Calculated properties

Within DFT-r2SCAN, TiYSbO$_{6}$ (P$\bar{3}$1c) is found to have an averaged LO-phonon energy E$_{LO}$ of 73 meV.
CaSc2O4 (Fd-3m) was studied in DFT-r2SCAN, where its averaged LO-phonon energy E$_{LO}$ equals 77 meV.
Within r²SCAN+rVV10 and r²SCAN, Cu$_{2}$As$_{4}$S$_{3}$Cl$_{2}$ (P2$_{1}$/m) is found to have an averaged LO-phonon energy E$_{LO}$ of 21 meV.
ZnCdTeSe (R3m) was studied in r²SCAN+rVV10 and r²SCAN, where its averaged LO-phonon energy E$_{LO}$ equals 25 meV.
Within DFT-r2SCAN, LaTeF (P$\bar{6}$m2) is found to have an averaged LO-phonon energy E$_{LO}$ of 28 meV.
β-V$_{2}$O$_{5}$ (P2$_{1}$/m) was studied in r²SCAN+rVV10 and r²SCAN, where its averaged LO-phonon energy E$_{LO}$ equals 80 meV.
Within r²SCAN+rVV10 and r²SCAN, ZnCdTe$_{2}$ (R3m) is found to have an averaged LO-phonon energy E$_{LO}$ of 22 meV.
Rb$_{2}$S$_{2}$ (Immm) was studied in r²SCAN+rVV10 and r²SCAN, where its averaged LO-phonon energy E$_{LO}$ equals 22 meV.
Within r²SCAN+rVV10 and r²SCAN, Zr$_{2}$Se$_{3}$S (Pmn2$_{1}$) is found to have an averaged LO-phonon energy E$_{LO}$ of 29 meV.
Within r²SCAN+rVV10 and r²SCAN, Mo$_{2}$Se$_{3}$S (P$\bar{6}$m2) is found to have an averaged LO-phonon energy E$_{LO}$ of 37 meV.
Within r²SCAN+rVV10 and r²SCAN, Ag2ZnSiTe4 (I-42m) is found to have an averaged LO-phonon energy E$_{LO}$ of 22 meV.
InCa$_{3}$P$_{3}$ (Pnma) was studied in DFT-r2SCAN, where its averaged LO-phonon energy E$_{LO}$ equals 34 meV.
GeSe (R3m) was studied in DFT-r2SCAN, where its averaged LO-phonon energy E$_{LO}$ equals 23 meV.
InB$_{3}$O$_{6}$ (C2) was studied in DFT-r2SCAN, where its averaged LO-phonon energy E$_{LO}$ equals 74 meV.
In$_{2}$SrSe$_{2}$S$_{2}$ (Cccm) was studied in r²SCAN+rVV10 and r²SCAN, where its averaged LO-phonon energy E$_{LO}$ equals 28 meV.
GaAl3As4 (P-43m) was studied in DFT-r2SCAN, where its averaged LO-phonon energy E$_{LO}$ equals 44 meV.
Within r²SCAN+rVV10 and r²SCAN, CoY$_{7}$I$_{12}$ (R$\bar{3}$) is found to have an averaged LO-phonon energy E$_{LO}$ of 19 meV.
Within r²SCAN+rVV10 and r²SCAN, BiAgO$_{2}$ (P2$_{1}$/m) is found to have an averaged LO-phonon energy E$_{LO}$ of 40 meV.
Within DFT-r2SCAN, InLa$_{3}$S$_{6}$ (P2$_{1}$2$_{1}$2) is found to have an averaged LO-phonon energy E$_{LO}$ of 33 meV.
Within DFT-r2SCAN, Ca(NH2)2 (P21/c) is found to have an averaged LO-phonon energy E$_{LO}$ of 56 meV.
half-Heusler PtYSb was studied in DFT-r2SCAN, where its averaged LO-phonon energy E$_{LO}$ equals 19 meV.
Within DFT-r2SCAN, Bi$_{3}$NF$_{6}$ (Pbcm) is found to have an averaged LO-phonon energy E$_{LO}$ of 44 meV.
IrP$_{2}$ (P2$_{1}$/c) was studied in DFT-r2SCAN, where its averaged LO-phonon energy E$_{LO}$ equals 46 meV.
Within r²SCAN+rVV10 and r²SCAN, Sr$_{3}$BaSb$_{2}$O (I4mm) is found to have an averaged LO-phonon energy E$_{LO}$ of 24 meV.
ScBiTe$_{3}$ (R3m) was studied in r²SCAN+rVV10 and r²SCAN, where its averaged LO-phonon energy E$_{LO}$ equals 16 meV.
Fe3Al2Si3 (P-1) was studied in DFT-r2SCAN, where its averaged LO-phonon energy E$_{LO}$ equals 50 meV.
Within DFT-r2SCAN, Bi$_{2}$Ge$_{3}$O$_{9}$ (P6$_{3}$/m) is found to have an averaged LO-phonon energy E$_{LO}$ of 54 meV.
NiNa$_{3}$H$_{5}$ (Cmcm) was studied in DFT-r2SCAN, where its averaged LO-phonon energy E$_{LO}$ equals 41 meV.
Within r²SCAN+rVV10 and r²SCAN, gamma-Hf(H$_{2}$PO$_{4}$)(PO$_{4}$)·2H$_{2}$O is found to have an averaged LO-phonon energy E$_{LO}$ of 68 meV.
AgYCaTe$_{2}$Se (Cmcm) was studied in r²SCAN+rVV10 and r²SCAN, where its averaged LO-phonon energy E$_{LO}$ equals 23 meV.
Within DFT-r2SCAN, TaCaSbO$_{6}$ (P$\bar{3}$1c) is found to have an averaged LO-phonon energy E$_{LO}$ of 69 meV.
Within r²SCAN+rVV10 and r²SCAN, AlAgP$_{2}$Se$_{6}$ (C2) is found to have an averaged LO-phonon energy E$_{LO}$ of 24 meV.